Computed values

amorphous TiO₂ with 4.1 OH per 100 Å² of surface, reaction MoO2Cl2 → MoO2Cl* + Cl*, 1.46 nm² supercell by optB88-vdW//r²SCAN+rVV10 (remark: r2SCAN+rVV10 missed its lab check on barriers; one patch of a glass that a learned potential made) -> activation barrier (from the adsorbed state) 0.44 eV, transition-state energy (relative to the separated reactants) -0.82 eV
4H-SiC(0001) with bilayer-height steps and H termination away from the reaction site, reaction SiCl2(g) + CH3* → CH2(SiHCl2)* (insertion in a surface bond) at a surface C atom at a step's edge, next to an H-covered C atom, in-plane cell area 2.62 nm² by ωB97M-V//r²SCAN+rVV10 with a CCSD(T) cluster correction (remark: not checked against measurements) -> activation barrier (from the adsorbed state) 2.16 eV, transition-state energy (relative to the separated reactants) 1.74 eV, reverse barrier 3.28 eV, overall barrier (largest rise from any state to a later one) 2.16 eV
Cl-covered α-cristobalite SiO₂(101) (Cl coverage 4.9 nm⁻²), reaction Cl* + aniline → NHPh* + HCl, 1.63 nm² supercell by optB88-vdW//r²SCAN+rVV10 (remark: r2SCAN+rVV10 missed its lab check on barriers) -> activation barrier (from the adsorbed state) 1.10 eV, transition-state energy (relative to the separated reactants) 0.56 eV
otherwise H-terminated Ge(110), reaction AsCl3(g) → AsCl2* + Cl* (dissociative adsorption) at two bonded surface atoms (bare Ge and bare Ge), 1.36 nm² surface cell by RPBE//r²SCAN+rVV10 (remark: r2SCAN+rVV10 missed its lab check on barriers) -> activation barrier (from the adsorbed state) 0.09 eV, transition-state energy (relative to the separated reactants) 0.31 eV, reverse barrier 1.19 eV, overall barrier (largest rise from any state to a later one) 0.31 eV
bare silicon (001) wafer surface, 2×1 reconstructed, reaction NH3(g) → NH2* + H* (dissociative adsorption; NH2 goes to the Si atom and H to the Ge atom) at the two atoms of one dimer (bare Si and bare Ge), 2.36 nm² surface cell by r²SCAN+rVV10 (remark: this method missed its lab check on barriers) -> activation barrier (from the adsorbed state) 1.21 eV, transition-state energy (relative to the separated reactants) -0.48 eV, reverse barrier 1.48 eV
Si(111) with a monolayer of H (one on each outermost Si atom), etch step (*Si)GeHCl2 + H2O(g) → *SiH + GeHCl2(OH)(g) (H2O breaking the last Ge-Si back bond), 1.15 nm² surface cell by RPBE//r²SCAN+rVV10 (remark: r2SCAN+rVV10 missed its lab check on barriers) -> activation barrier (from the adsorbed state) 1.91 eV, transition-state energy (relative to the separated reactants) 1.92 eV, reverse barrier (from the adsorbed products) 1.86 eV
adsorbate-free As-terminated Si(001) surface with 2×1 periodicity, reaction Al (adatom) + As (top layer) → Al (top layer) + As (adatom) (an adatom's exchange into the top layer), 2.36 nm² surface cell by rev-vdW-DF2//r²SCAN+rVV10 (remark: not checked against measurements; a lower path may exist) -> activation barrier 1.32 eV, reverse barrier 0.86 eV
hydroxylated monoclinic HfO2(-111), with 2.3 terminal OH, 2.3 bridging OH and 2.3 H2O per nm², etch step *Hf + *OH + HF(g) + HF(g) → *Hf-F + HF(g) + H2O(g) (HF turning OH into H2O, with a second HF as the proton's relay), 1.31 nm² cell by HSE06-D3(BJ)//r²SCAN+rVV10 (remark: not checked against measurements; a barrierless path may exist; a higher saddle may lie on the way; a lower path may exist; the saddle covers only a later part of the step) -> activation barrier (from the start of the path) 0.04 eV, transition-state energy (relative to the separated reactants) -2.20 eV